Computed values

formula  space group  system  method  result
V2NiSi2  Immm  on the lattice of Nb2NiSi2  HSE06  electronic DOS in a window of about ±0.2 eV centered on the Fermi energy 0.247 states/eV per atom
Ca2ZrSnN4  P2/m  at 6 GPa  HSE12s  computed smallest direct gap 2.377 eV
BaAg2Sn2  I4/mmm, No. 139  under biaxial strain of +0.75% in the (100) plane  PBEsol  electronic DOS in a window of about ±0.2 eV centered on the Fermi energy 0.367 states/eV per atom; strain energy per atom 1.072 meV atom⁻¹; mean in-plane stress σ∥ (positive = tensile) 0.869 GPa
Cd4MgS4Te  I-4m2, No. 119  -  PBEsol  formation energy -0.72 eV atom⁻¹